{"compound": "3C-silicon carbide", "system": "Pt substitutional on C (PtC), charge +2, no free-carrier scattering, 1e20 defects/cm³", "method": "PBEsol (partly with r2SCAN force constants) + T-matrix and Boltzmann transport", "remark": "the same calculation in r2SCAN missed its lab check on dopants that give free carriers; from a small supercell, whose images affect the defect strongly", "mode-averaged phonon scattering rate at 2 THz due solely to defect-induced mass disorder [ns⁻¹]": 5.7, "mode-averaged phonon scattering rate at 3 THz due solely to defect-induced mass disorder [ns⁻¹]": 96, "mode-averaged phonon scattering rate at 4 THz due solely to defect-induced mass disorder [ns⁻¹]": 820, "mode-averaged phonon scattering rate at 6 THz due solely to defect-induced mass disorder [ns⁻¹]": 110, "mode-averaged phonon scattering rate at 8 THz due solely to defect-induced mass disorder [ns⁻¹]": 65, "mode-averaged phonon scattering rate at 12 THz due solely to defect-induced mass disorder [ns⁻¹]": 95}